Computed values

Q: What does HSEsol give for CsBiHgS3 in Cmcm, No. 63?
A: The calculated smallest direct gap is 1.99 eV, the calculated energy gap including spin-orbit interaction is 1.14 eV, the ρ is 6.14 g/cc and the formation energy ΔE_cp relative to the most competing phases is 30 meV per atom.

Q: What does DFT (PBEsol) give for Sc3ReN4 in Pm-3m?
A: The magnetic moment per atom is 0.0 μB/atom.

Task: estimate the r2SCAN+DMFT at 600 K with a fixed double counting, paramagnetic, with an assumed rate for phonons result for Th2Mn6NiPtP24 in R-3, No. 148 (double counting: fixed, bands: r2scan, kelvin: 600) (remark: with mostly assumed scattering).
Answer: ρ(T = 600 K) calculated within DMFT 336 micro-ohm cm and DFT+DMFT thermopower S(600 K) 97 uV/K

Q: What does HSE06 hybrid DFT give for rhombohedral KNbO3 in R3m?
A: The calculated energy band gap is 3.7 eV.

Task: estimate the r2SCAN meta-GGA result for SrZrN2 in R-3m, No. 166.
Answer: ρ 5.89 g/cc, formation energy ΔE_cp relative to the most competing phases -85 meV per atom and atomization energy per atom 5.83 eV per atom

Q: What does HSE06 hybrid DFT give for Mg2AsI6Br in P-1, No. 2 (wavelength: 589)?
A: The n(589 nm, HSE06) is 2.36 and the birefringence at 589 nm from the HSE06 band structure is 0.206.

Task: estimate the r2SCAN+rVV10 result for the Ba3P (11-20) surface in P63/mcm, No. 193.
Answer: surface energy σ 0.3 J m-2

Q: What does the bands' velocities (r2SCAN, with PBEsol's spin-orbit correction) give for Ti3SnO in Cmcm, No. 63?
A: The r2SCAN plasma energy including any spin-orbit correction is 3.22 eV.

Task: estimate the r2SCAN+rVV10 result for CsNdS2 in P63/mmc, No. 194.
Answer: E_form -2.1 eV per atom

Task: estimate the r2SCAN meta-GGA result for NdCrB4 in Pbam, No. 55 (remark: 4f moments left out).
Answer: maximum local magnetic moment 1.84 μ_B, magnetization 0.00 T, modulus of the electron spin polarization P(E_F) 0.00 % and FM stabilisation energy against the most favourable competing order -263 meV per magnetic atom

Q: What does vdW-DF-cx give for Sn2Te5 in R-3m?
A: The magnetic moment per atom is 0.0 μB/atom.

Q: What does r2SCAN meta-GGA give for chalcopyrite BeSiP2 (carriers: holes, per-atom: 0.1)?
A: The r2SCAN superconducting transition temperature at a doping of 0.1 holes per atom is 3.1 K, the superconducting critical temperature T_c at a hole doping of 0.1 per atom (anisotropic theory, r2SCAN) is 3.0 K, the electron-phonon coupling strength calculated with r2SCAN at a hole concentration of 0.1 per atom is 0.47 and the r2SCAN ω_ln for hole doping of 0.1 per atom is 34.2 meV.

Task: estimate the HSE06 hybrid DFT result for Be2BO2(BO3) in Ima2, No. 46.
Answer: lattice thermal conductivity (LTC) along the highest-LTC direction, HSE06-BTE, 300 K 30.48 W/(m·K)

Q: What does r2SCAN meta-GGA give for the (10-10) surface of Mg2ZnN2 in R-3m?
A: The surface energy σ is 1.1 J m-2.

Q: What does r2SCAN+rVV10 give for AsTe3 in R-3m, No. 166?
A: The CIELAB a* − b* is -1.0.

Q: What does HSE06 hybrid DFT give for Cd2InAsS2 in Cmc21, No. 36?
A: The calculated energy band gap is 1.6 eV.

Task: estimate the r2SCAN meta-GGA result for Li2Cu5S5 in P63/mmc, No. 194.
Answer: width of the transparency window above the lowest plasmon 0.09 eV, energy width of the hyperbolic regime 0.44 eV, C* value in CIELAB colour space 14, L* 44, a* 11 and colour coordinate b* 9

Q: What does r2SCAN meta-GGA give for the HfTa2Sb (212) surface in P42/mmc, No. 131?
A: The work function φ is 3.8 eV.

Task: estimate the Boltzmann equation in PET-MAD, on a structure that the potential relaxed and DFT didn't result for ZnAl4P4S in R3m, No. 160 (temperature: 300, grain: 20).
Answer: average lattice thermal conductivity at room temperature from the Boltzmann transport equation with a machine-learned potential 24.80 W/(m·K), lattice thermal conductivity along the most conductive direction at room temperature from the Boltzmann transport equation with a machine-learned potential 30.61 W/(m·K), min. principal κ_L (300 K, BTE, MLIP) 13.18 W/(m·K), ratio of maximum to minimum directional lattice thermal conductivity at room temperature from the Boltzmann transport equation with a machine learning interatomic potential 2.32, κ_L,avg (300 K, isotopically pure, BTE, MLIP) 25.23 W/(m·K) and average phonon linewidth as a percentage of frequency at room temperature from a BTE calculation with a machine learning potential (MLP) 0.61 %

Q: What does r2SCAN meta-GGA give for ReMnB4 in Pmmn, No. 59?
A: The magnetic moment per atom is 0.0 μB/atom.

Q: What does optB86b-vdW give for PdPb3Bi2 in I4/mcm?
A: The magnetic moment per atom is 0.0 μB/atom.

Q: What does r2SCAN meta-GGA give for BiTiWO6 in F-43m, No. 216?
A: The E_form is -2.2 eV per atom.

Q: What does isotropic Eliashberg theory in r2SCAN give for CuAl3 in P4/mmm, No. 123?
A: The superconducting critical temperature T_c (isotropic Migdal–Eliashberg, r2SCAN) is 0.0 K.

Q: What does r2SCAN+rVV10 give for the (10-12) surface of MoSe2 in P31m (remark: perhaps lowered by a distortion)?
A: The surface energy σ is 0.4 J m-2.